Computed values

crystal & space group & system & theory & result \\
\hline
SrNiCuGa & R3m & Ca substituting for Sr, 1 in 8 & r2SCAN meta-GGA & electronic density of states near the Fermi level (within about 0.4 eV) 0.505 states/eV per atom \\
MgNi6In5 & No. 12 & - & DFT (PBEsol) & electronic density of states near the Fermi level (within about 0.4 eV) 0.537 states/eV per atom; modulus of rigidity (Hill average) 46.47 GPa; polycrystalline Young's modulus (Hill) 124.6 GPa; Poisson's ratio (Voigt–Reuss–Hill average) 0.341; longitudinal sound velocity v_l (polycrystalline) 4.637 km/s; transverse acoustic velocity v_T in polycrystalline form 2.279 km/s \\
rock salt zirconium(IV) carbide & No. 225 & Cd replacing Zr (Cd_Zr), 25% Cd & HSE06 hybrid DFT & electronic density of states near the Fermi level (within about 0.4 eV) 0.241 states/eV per atom \\
ZrNbSe2Te2 & No. 10 & Cl replacing Te (Cl_Te), 1 in 8 & rVV10 & electronic density of states near the Fermi level (within about 0.4 eV) 0.490 states/eV per atom \\
RhPtPdSn & No. 47 & neutral antisite Pt on the Sn sublattice (Pt_Sn), 32-atom cell & r2SCAN meta-GGA & electronic density of states near the Fermi level (within about 0.4 eV) 0.891 states/eV per atom \\
Nb5S2 & No. 2 & neutral S interstitial (S_i), 28-atom cell & r2SCAN+D3(BJ) & electronic density of states near the Fermi level (within about 0.4 eV) 0.629 states/eV per atom \\
Hf3Zn3N & Fd-3m & Co substituting for Zn (12-fold site), 1 in 12 & vdW-DF-cx & electronic density of states near the Fermi level (within about 0.4 eV) 0.581 states/eV per atom \\
La4AlSbS2 & P2/m & - & DFT (PBEsol) & electronic density of states near the Fermi level (within about 0.4 eV) 0.627 states/eV per atom \\
MoBr2Cl2 & C2/m & - & HSE06 hybrid DFT & electronic density of states near the Fermi level (within about 0.4 eV) 0.203 states/eV per atom; near-E_F spin polarization 99.96 %; maximum spin magnetic moment on a single atom 0.751 μB \\
Nb3V2N5 & No. 187 & O replacing N (O_N) (next to 3 Nb and 3 V), 1 in 20 & r2SCAN+D3(BJ) & electronic density of states near the Fermi level (within about 0.4 eV) 0.134 states/eV per atom \\
W4Mo & No. 87 & Pb replacing Mo (Pb_Mo), 1 in 5 & DFT (PBEsol) & electronic density of states near the Fermi level (within about 0.4 eV) 0.497 states/eV per atom \\
Ir3Si & No. 140 & Co replacing Si (Co_Si), 1 in 8 & DFT (PBEsol) & electronic density of states near the Fermi level (within about 0.4 eV) 0.704 states/eV per atom; near-E_F spin polarization 3.46 %; total spin magnetic moment of the cell 2.403 μB; maximum spin magnetic moment on a single atom 1.623 μB \\